DFT results

According to rev-vdW-DF2, the dissociation of adsorbed CH3CH2C(O)CHCHCHC into adsorbed CH3CH2C(O)CHCCHC and H on Ru(0001) (remark: not checked against measurements) has a reaction energy with each species adsorbed separately of -0.26 eV.
According to r2SCAN+rVV10, the reaction Ru(tmm)(CO)3 → C7H5O3Ru* + H* (by C-H scission; Ru(tmm)(CO)3 = tricarbonyl(trimethylenemethane)ruthenium) at a full inhibitor layer of ethanol (bound by EtOH → C2H5O* + ½ H2; 5.9 per nm²), less one molecule per cell, on bare Mo(110) (1.54 nm² cell) (remark: not checked against measurements; the inhibitors move aside, over an unknown barrier; the reference layer relaxed to a lower form) has a final-state energy with products adsorbed, relative to reactants at infinite separation of -0.66 eV.